Ni3Sn4 [R-3m] was studied in optB86b-vdW, where its density of states within about 0.2 eV of the Fermi energy equals 0.385 states/eV per atom. A (111) thin film of YbTl3 (about 8 Å thick, with Pb for the outermost Tl) was studied in DFT-PBEsol (remark: doubtful), where its density of states within about 0.2 eV of the Fermi energy equals 0.222 states/eV per atom. Within DFT (LDA), cubic SrCaPtAu (110) [#216] (5.1 Å film) (remark: doubtful) is found to have a density of states within about 0.2 eV of the Fermi energy of 0.429 states/eV per atom. Within hybrid DFT (HSE06), cubic Hf2Ru6C (111) [#225] (18.3 Å film) is found to have a density of states within about 0.2 eV of the Fermi energy of 0.656 states/eV per atom. Within r2SCAN+D3(BJ)-ATM, the (001) surface of Ti6C2O [P42/mnm] (18.3 Å film) is found to have a density of states within about 0.2 eV of the Fermi energy of 0.654 states/eV per atom. tetragonal Ir4Ni5 (110) [#139] (11.0 Å film) was studied in hybrid DFT (HSE06), where its density of states within about 0.2 eV of the Fermi energy equals 1.008 states/eV per atom. Within DFT-PBEsol, monoclinic ordered Ga0.7Al0.3 (100) [#12] (14.8 Å film) is found to have a density of states within about 0.2 eV of the Fermi energy of 0.401 states/eV per atom. Within hybrid DFT (HSE06), the (100) surface of RuIr2Co [I4/mmm] (7.5 Å film) is found to have a density of states within about 0.2 eV of the Fermi energy of 0.640 states/eV per atom, an electron spin polarization in an energy window around EF of -17.94 % and a maximum local spin moment of 2.343 μ_B. Within r2SCAN+SOC, NiAs-type IrSb (11-20) (12.0 Å film) is found to have a density of states within about 0.2 eV of the Fermi energy of 0.426 states/eV per atom. tetragonal ZrAg2 [#139] was studied in r2SCAN+SOC, where its density of states within about 0.2 eV of the Fermi energy equals 0.527 states/eV per atom and its average vF equals 2.460 10⁵ m/s. Within DFT-PBEsol, tetragonal Y5Cu4Al [#123] is found to have a density of states within about 0.2 eV of the Fermi energy of 0.595 states/eV per atom, a G_VRH of 37.70 GPa, a Young's modulus E in the Hill approximation of 96.96 GPa, an elastic modulus C11 of 116.8 GPa, an elastic modulus C12 of 54.38 GPa and an elastic modulus C13 of 56.30 GPa. Within hybrid DFT (HSE06), a (001) thin film of MoNiB2 (about 13 Å thick (on the ordered crystal's own axes), with Co for the outermost Ni) is found to have a density of states within about 0.2 eV of the Fermi energy of 0.240 states/eV per atom, an electron spin polarization in an energy window around EF of -0.47 % and a maximum local spin moment of 1.430 μ_B.